Relaxed structures from a DFT study of these cases:
- atomic Si on the Ru(10-11) surface; 1.5 Si atoms/nm²
- subsurface interstitial Si under the Ru(10-11) surface; 1.5 Si atoms/nm²
- inward diffusion of Si at the Ru(10-11) surface; 1.5 Si atoms/nm²
- outward diffusion of Si at the Ru(10-11) surface; 1.5 Si atoms/nm²
- the transition state for diffusion of Si into the Ru(10-11) surface; 1.5 Si atoms/nm²

They can include metastable forms, forms that only their symmetry keeps from distorting, and reference structures, such as a clean host or a free molecule. Many lattices were held, and may come from another functional. Learned potentials proposed many of the starting structures, and made any amorphous part.

A slab (60 Ru and 1 Si atoms), relaxed in rev-vdW-DF2 with the first 20 atoms held:
61
Lattice="8.3445 0 0 -2.6488 7.9129 0 0 0 24.1" pbc="T T F"
Ru 7.756 1.501 5.5
Ru 5.557 3.083 5.5
Ru 3.358 4.666 5.5
Ru 1.16 6.248 5.5
Ru -1.039 7.831 5.5
Ru 4.023 0.952 5.843
Ru 1.825 2.535 5.843
Ru -0.374 4.117 5.843
Ru 5.772 5.7 5.843
Ru 3.573 7.283 5.843
Ru 5.997 1.376 7.556
Ru 3.798 2.958 7.556
Ru 1.6 4.541 7.556
Ru -0.599 6.123 7.556
Ru 5.547 7.706 7.556
Ru 2.264 0.827 7.899
Ru 0.066 2.41 7.899
Ru 6.212 3.992 7.899
Ru 4.013 5.575 7.899
Ru 1.814 7.158 7.899
Ru 4.238 1.25 9.617
Ru 2.039 2.836 9.622
Ru -0.157 4.417 9.621
Ru 5.987 5.998 9.617
Ru 3.788 7.58 9.613
Ru 0.508 0.706 9.96
Ru 6.654 2.288 9.961
Ru 4.453 3.867 9.96
Ru 2.253 5.448 9.957
Ru 0.055 7.032 9.961
Ru 2.481 1.122 11.668
Ru 0.282 2.709 11.673
Ru 6.423 4.29 11.667
Ru 4.224 5.873 11.663
Ru 2.031 7.451 11.663
Ru 7.094 0.579 12.011
Ru 4.896 2.157 12.007
Ru 2.694 3.746 12.027
Ru 0.5 5.327 12.027
Ru -1.706 6.908 12.008
Ru 0.708 0.983 13.74
Ru 6.856 2.565 13.74
Ru 4.675 4.154 13.739
Ru 0.259 7.333 13.74
Ru 2.47 5.748 13.774
Ru 5.319 0.441 14.067
Ru 3.106 2.031 14.084
Ru 0.924 3.6 14.105
Ru -1.256 5.171 14.083
Ru 4.878 6.766 14.068
Ru 7.315 0.886 15.737
Ru 5.109 2.451 15.734
Ru -1.493 7.203 15.735
Ru 2.962 4.084 15.787
Ru 0.735 5.685 15.788
Ru 3.565 0.325 16.029
Ru 5.325 5.063 16.029
Ru 3.15 6.692 16.044
Ru 1.401 1.835 16.076
Ru -0.9 3.491 16.076
Si 1.117 3.866 17.319

A slab (60 Ru and 1 Si atoms), relaxed in rev-vdW-DF2 with the first 20 atoms held:
61
Lattice="8.3445 0 0 -2.6488 7.9129 0 0 0 24.1" pbc="T T F"
Ru 7.756 1.501 5.5
Ru 5.557 3.083 5.5
Ru 3.358 4.666 5.5
Ru 1.16 6.248 5.5
Ru -1.039 7.831 5.5
Ru 4.023 0.952 5.843
Ru 1.825 2.535 5.843
Ru -0.374 4.117 5.843
Ru 5.772 5.7 5.843
Ru 3.573 7.283 5.843
Ru 5.997 1.376 7.556
Ru 3.798 2.958 7.556
Ru 1.6 4.541 7.556
Ru -0.599 6.123 7.556
Ru 5.547 7.706 7.556
Ru 2.264 0.827 7.899
Ru 0.066 2.41 7.899
Ru 6.212 3.992 7.899
Ru 4.013 5.575 7.899
Ru 1.814 7.158 7.899
Ru 4.238 1.25 9.622
Ru 2.042 2.83 9.614
Ru -0.163 4.416 9.611
Ru 5.986 6 9.618
Ru 3.786 7.578 9.622
Ru 0.503 0.702 9.957
Ru 6.65 2.281 9.955
Ru 4.455 3.867 9.962
Ru 2.254 5.45 9.964
Ru 0.055 7.031 9.963
Ru 2.482 1.128 11.664
Ru 0.278 2.707 11.672
Ru 6.43 4.289 11.674
Ru 4.227 5.869 11.668
Ru 2.024 7.446 11.667
Ru 7.092 0.585 12.03
Ru 4.903 2.153 12.032
Ru 2.695 3.742 12.006
Ru 0.488 5.315 12.004
Ru -1.706 6.911 12.023
Ru 0.736 1.007 13.731
Ru 4.662 4.173 13.744
Ru 2.448 5.742 13.732
Ru 6.875 2.589 13.757
Ru 0.263 7.315 13.75
Ru 5.311 0.466 14.054
Ru 3.127 2.02 14.066
Ru 0.931 3.621 14.081
Ru -1.279 5.201 14.096
Ru 4.881 6.791 14.082
Ru 2.93 4.017 15.734
Ru 0.725 5.648 15.747
Ru -1.475 7.242 15.75
Ru 7.349 0.894 15.831
Ru 5.093 2.482 15.791
Ru 1.379 1.874 16.029
Ru -0.822 3.493 16.031
Ru 5.335 5.045 16.049
Ru 3.551 0.374 16.082
Si 3.212 6.464 16.055
Ru 5.609 0.439 17.409

A slab (60 Ru and 1 Si atoms), relaxed in rev-vdW-DF2 with the first 20 atoms held:
61
Lattice="8.3445 0 0 -2.6488 7.9129 0 0 0 24.1" pbc="T T F"
Ru 7.756 1.501 5.5
Ru 5.557 3.083 5.5
Ru 3.358 4.666 5.5
Ru 1.16 6.248 5.5
Ru -1.039 7.831 5.5
Ru 4.023 0.952 5.843
Ru 1.825 2.535 5.843
Ru -0.374 4.117 5.843
Ru 5.772 5.7 5.843
Ru 3.573 7.283 5.843
Ru 5.997 1.376 7.556
Ru 3.798 2.958 7.556
Ru 1.6 4.541 7.556
Ru -0.599 6.123 7.556
Ru 5.547 7.706 7.556
Ru 2.264 0.827 7.899
Ru 0.066 2.41 7.899
Ru 6.212 3.992 7.899
Ru 4.013 5.575 7.899
Ru 1.814 7.158 7.899
Ru 4.238 1.248 9.619
Ru 2.038 2.835 9.626
Ru -0.162 4.414 9.62
Ru 5.986 5.996 9.613
Ru 3.787 7.581 9.611
Ru 0.506 0.709 9.961
Ru 6.654 2.284 9.961
Ru 4.45 3.864 9.96
Ru 2.25 5.447 9.958
Ru 0.056 7.032 9.96
Ru 2.476 1.126 11.663
Ru 0.279 2.711 11.669
Ru 6.423 4.284 11.667
Ru 4.221 5.877 11.671
Ru 2.03 7.448 11.675
Ru 7.089 0.578 12.015
Ru 4.897 2.156 12.017
Ru 2.688 3.743 12.015
Ru 0.495 5.326 12.02
Ru -1.704 6.911 12.011
Ru 0.713 0.986 13.75
Ru 4.679 4.176 13.7
Ru 0.259 7.343 13.724
Ru 6.847 2.568 13.769
Ru 2.468 5.743 13.753
Ru 5.316 0.436 14.1
Ru 3.112 2.028 14.097
Ru 0.91 3.589 14.072
Ru -1.274 5.198 14.07
Ru 4.872 6.777 14.076
Si 3.104 4.058 15.668
Ru -1.453 7.204 15.747
Ru 7.313 0.886 15.751
Ru 5.151 2.47 15.768
Ru 0.679 5.671 15.781
Ru 3.552 0.315 16.03
Ru 5.335 5.101 16.049
Ru 1.39 1.873 16.072
Ru -0.847 3.526 16.077
Ru 3.174 6.619 16.08
Ru 1.476 3.982 17.307

A slab (60 Ru and 1 Si atoms), relaxed in rev-vdW-DF2 with the first 20 atoms held:
61
Lattice="8.3445 0 0 -2.6488 7.9129 0 0 0 24.1" pbc="T T F"
Ru 7.756 1.501 5.5
Ru 5.557 3.083 5.5
Ru 3.358 4.666 5.5
Ru 1.16 6.248 5.5
Ru -1.039 7.831 5.5
Ru 4.023 0.952 5.843
Ru 1.825 2.535 5.843
Ru -0.374 4.117 5.843
Ru 5.772 5.7 5.843
Ru 3.573 7.283 5.843
Ru 5.997 1.376 7.556
Ru 3.798 2.958 7.556
Ru 1.6 4.541 7.556
Ru -0.599 6.123 7.556
Ru 5.547 7.706 7.556
Ru 2.264 0.827 7.899
Ru 0.066 2.41 7.899
Ru 6.212 3.992 7.899
Ru 4.013 5.575 7.899
Ru 1.814 7.158 7.899
Ru 4.237 1.245 9.61
Ru 2.029 2.831 9.628
Ru -0.154 4.424 9.624
Ru 5.988 5.986 9.634
Ru 3.784 7.58 9.608
Ru 0.504 0.701 9.957
Ru 6.652 2.287 9.955
Ru 4.456 3.863 9.96
Ru 2.258 5.452 9.961
Ru 0.054 7.032 9.959
Ru 2.479 1.12 11.671
Ru 0.283 2.714 11.657
Ru 6.431 4.284 11.67
Ru 4.227 5.871 11.662
Ru 2.028 7.464 11.672
Ru 7.08 0.578 12.006
Ru 4.893 2.151 12.009
Ru 2.701 3.75 12.014
Ru 0.497 5.335 12.031
Ru -1.695 6.913 12.025
Ru 0.721 1.003 13.729
Si 6.852 2.566 13.711
Ru 2.496 5.739 13.738
Ru 4.644 4.177 13.761
Ru 0.261 7.352 13.766
Ru 5.309 0.425 14.065
Ru 3.136 2.031 14.079
Ru 0.923 3.623 14.075
Ru -1.259 5.184 14.093
Ru 4.884 6.79 14.065
Ru 7.338 0.933 15.709
Ru 5.184 2.517 15.691
Ru 2.923 4.063 15.748
Ru 0.728 5.637 15.784
Ru -1.492 7.237 15.825
Ru 3.59 0.356 16.048
Ru 1.368 1.888 16.016
Ru 3.121 6.654 16.024
Ru -0.757 3.498 16.104
Ru 5.251 5.158 16.104
Ru -1.098 5.449 17.532

A slab (60 Ru and 1 Si atoms), relaxed in rev-vdW-DF2 with the first 20 atoms held:
61
Lattice="8.3445 0 0 -2.6488 7.9129 0 0 0 24.1" pbc="T T F"
Ru 7.756 1.501 5.5
Ru 5.557 3.083 5.5
Ru 3.358 4.666 5.5
Ru 1.16 6.248 5.5
Ru -1.039 7.831 5.5
Ru 4.023 0.952 5.843
Ru 1.825 2.535 5.843
Ru -0.374 4.117 5.843
Ru 5.772 5.7 5.843
Ru 3.573 7.283 5.843
Ru 5.997 1.376 7.556
Ru 3.798 2.958 7.556
Ru 1.6 4.541 7.556
Ru -0.599 6.123 7.556
Ru 5.547 7.706 7.556
Ru 2.264 0.827 7.899
Ru 0.066 2.41 7.899
Ru 6.212 3.992 7.899
Ru 4.013 5.575 7.899
Ru 1.814 7.158 7.899
Ru 4.24 1.247 9.613
Ru 2.046 2.845 9.625
Ru -0.163 4.418 9.62
Ru 5.984 6.005 9.605
Ru 3.797 7.583 9.601
Ru 0.511 0.711 9.957
Ru 6.654 2.292 9.959
Ru 4.443 3.865 9.963
Ru 2.256 5.441 9.965
Ru 0.056 7.038 9.957
Ru 2.489 1.109 11.668
Ru 0.267 2.715 11.655
Ru 6.426 4.273 11.68
Si 4.228 5.88 11.652
Ru 2.011 7.463 11.681
Ru 7.096 0.578 12.017
Ru 4.889 2.154 12.012
Ru 2.699 3.739 11.998
Ru 0.492 5.329 12.024
Ru -1.699 6.905 12.029
Ru 0.71 0.993 13.712
Ru 2.483 5.75 13.718
Ru 6.857 2.58 13.764
Ru 4.678 4.142 13.764
Ru 0.272 7.333 13.766
Ru 5.324 0.434 14.084
Ru 3.123 2.017 14.081
Ru 0.933 3.603 14.061
Ru -1.269 5.19 14.084
Ru 4.887 6.781 14.055
Ru 7.332 0.885 15.74
Ru 5.125 2.486 15.724
Ru 2.905 4.048 15.727
Ru 0.758 5.619 15.781
Ru -1.503 7.234 15.808
Ru 1.35 1.885 16.02
Ru 3.125 6.619 16.02
Ru 3.578 0.328 16.053
Ru -0.75 3.457 16.096
Ru 5.271 5.135 16.096
Ru -1.046 5.469 17.498

A slab (60 Ru and 1 Si atoms), relaxed in rev-vdW-DF2 with the first 20 atoms held:
61
Lattice="8.3445 0 0 -2.6488 7.9129 0 0 0 24.1" pbc="T T F"
Ru 7.756 1.501 5.5
Ru 5.557 3.083 5.5
Ru 3.358 4.666 5.5
Ru 1.16 6.248 5.5
Ru -1.039 7.831 5.5
Ru 4.023 0.952 5.843
Ru 1.825 2.535 5.843
Ru -0.374 4.117 5.843
Ru 5.772 5.7 5.843
Ru 3.573 7.283 5.843
Ru 5.997 1.376 7.556
Ru 3.798 2.958 7.556
Ru 1.6 4.541 7.556
Ru -0.599 6.123 7.556
Ru 5.547 7.706 7.556
Ru 2.264 0.827 7.899
Ru 0.066 2.41 7.899
Ru 6.212 3.992 7.899
Ru 4.013 5.575 7.899
Ru 1.814 7.158 7.899
Ru 5.974 5.983 9.502
Ru 4.251 1.259 9.645
Ru 2.043 2.846 9.648
Ru -0.162 4.413 9.644
Ru 3.791 7.58 9.644
Ru 0.513 0.72 9.96
Ru 6.66 2.272 9.973
Ru 4.457 3.875 9.965
Ru 2.239 5.456 9.974
Ru 0.07 7.044 9.959
Ru 2.493 1.139 11.627
Ru 0.304 2.725 11.728
Ru 6.427 4.281 11.673
Ru 4.22 5.877 11.673
Ru 2.037 7.486 11.73
Ru -1.777 6.794 11.813
Ru 2.699 3.723 12.048
Ru 7.124 0.62 12.079
Ru 4.87 2.161 12.052
Ru 0.519 5.366 12.072
Si 1.593 0.002 13.58
Ru 6.784 2.764 13.638
Ru 2.64 5.733 13.622
Ru 4.694 4.22 13.796
Ru 5.581 0.551 14.162
Ru 3.064 1.968 14.191
Ru 0.937 3.888 14.154
Ru -1.227 5.32 14.174
Ru 4.962 6.865 14.178
Ru 0.821 7.135 14.436
Ru 0.287 1.485 14.538
Ru 5.127 2.592 15.822
Ru 3.007 4.087 15.829
Ru 2.9 6.595 16.031
Ru -1.421 7.303 15.965
Ru -0.816 3.315 16.057
Ru 5.349 5.153 16.097
Ru 7.159 0.544 16.311
Ru 0.437 5.442 16.261
Ru 3.75 0.684 16.456
Ru 1.68 2.171 16.49

A slab (60 Ru and 1 Si atoms), relaxed in rev-vdW-DF2 with the first 20 atoms held:
61
Lattice="8.3445 0 0 -2.6488 7.9129 0 0 0 24.1" pbc="T T F"
Ru 7.756 1.501 5.5
Ru 5.557 3.083 5.5
Ru 3.358 4.666 5.5
Ru 1.16 6.248 5.5
Ru -1.039 7.831 5.5
Ru 4.023 0.952 5.843
Ru 1.825 2.535 5.843
Ru -0.374 4.117 5.843
Ru 5.772 5.7 5.843
Ru 3.573 7.283 5.843
Ru 5.997 1.376 7.556
Ru 3.798 2.958 7.556
Ru 1.6 4.541 7.556
Ru -0.599 6.123 7.556
Ru 5.547 7.706 7.556
Ru 2.264 0.827 7.899
Ru 0.066 2.41 7.899
Ru 6.212 3.992 7.899
Ru 4.013 5.575 7.899
Ru 1.814 7.158 7.899
Ru 5.975 5.982 9.502
Ru 4.251 1.257 9.648
Ru 2.043 2.849 9.647
Ru -0.159 4.417 9.644
Ru 3.789 7.578 9.643
Ru 0.513 0.72 9.96
Ru 6.662 2.272 9.972
Ru 4.457 3.872 9.964
Ru 2.241 5.457 9.973
Ru 0.07 7.044 9.96
Ru 2.49 1.142 11.626
Ru 0.306 2.725 11.729
Ru 6.431 4.285 11.67
Ru 4.222 5.873 11.673
Ru 2.037 7.485 11.731
Ru -1.783 6.8 11.814
Ru 4.873 2.16 12.049
Ru 7.123 0.615 12.073
Ru 2.701 3.723 12.05
Ru 0.525 5.369 12.079
Ru 6.791 2.752 13.622
Ru 2.661 5.726 13.633
Si -0.982 7.866 13.582
Ru 4.709 4.214 13.797
Ru 5.596 0.544 14.159
Ru 3.078 1.958 14.191
Ru 0.948 3.882 14.163
Ru -1.212 5.311 14.175
Ru 4.978 6.855 14.178
Ru 0.328 1.466 14.458
Ru 0.861 7.095 14.502
Ru 5.119 2.57 15.826
Ru 3.028 4.104 15.823
Ru -0.814 3.272 16.036
Ru 2.933 6.611 16.049
Ru -1.416 7.304 15.965
Ru 5.382 5.131 16.098
Ru 7.211 0.549 16.281
Ru 0.437 5.401 16.292
Ru 3.723 0.7 16.481
Ru 1.654 2.195 16.456

A slab (60 Ru and 1 Si atoms), relaxed in rev-vdW-DF2 with the first 20 atoms held:
61
Lattice="8.3445 0 0 -2.6488 7.9129 0 0 0 24.1" pbc="T T F"
Ru 7.756 1.501 5.5
Ru 5.557 3.083 5.5
Ru 3.358 4.666 5.5
Ru 1.16 6.248 5.5
Ru -1.039 7.831 5.5
Ru 4.023 0.952 5.843
Ru 1.825 2.535 5.843
Ru -0.374 4.117 5.843
Ru 5.772 5.7 5.843
Ru 3.573 7.283 5.843
Ru 5.997 1.376 7.556
Ru 3.798 2.958 7.556
Ru 1.6 4.541 7.556
Ru -0.599 6.123 7.556
Ru 5.547 7.706 7.556
Ru 2.264 0.827 7.899
Ru 0.066 2.41 7.899
Ru 6.212 3.992 7.899
Ru 4.013 5.575 7.899
Ru 1.814 7.158 7.899
Ru 4.24 1.25 9.618
Ru 2.039 2.834 9.617
Ru -0.16 4.413 9.621
Ru 5.986 5.997 9.622
Ru 3.785 7.578 9.621
Ru 0.508 0.699 9.963
Ru 6.653 2.284 9.958
Ru 4.454 3.868 9.955
Ru 2.254 5.45 9.958
Ru 0.051 7.032 9.964
Ru 2.483 1.131 11.684
Ru 0.281 2.7 11.668
Ru 6.418 4.284 11.652
Ru 4.225 5.863 11.652
Ru 2.022 7.452 11.669
Ru 7.102 0.571 12.014
Ru 4.896 2.164 12.02
Ru 2.699 3.746 12.02
Ru 0.488 5.332 12.014
Ru -1.7 6.912 12.016
Ru 0.735 1.015 13.766
Ru 6.869 2.551 13.759
Ru 4.671 4.167 13.772
Ru 2.439 5.741 13.759
Ru 0.281 7.349 13.766
Ru 5.357 0.45 14.062
Ru 3.136 2.038 14.061
Ru 0.927 3.639 14.061
Ru -1.269 5.15 14.059
Ru 4.839 6.76 14.06
Si -1.556 7.105 15.503
Ru 7.295 0.88 15.792
Ru 5.139 2.459 15.75
Ru 2.904 4.073 15.75
Ru 0.721 5.612 15.792
Ru -0.806 3.464 16.029
Ru 3.093 6.665 16.032
Ru 3.653 0.353 16.115
Ru 1.374 1.999 16.114
Ru 5.306 5.049 16.069
Ru 1.699 0.056 17.479
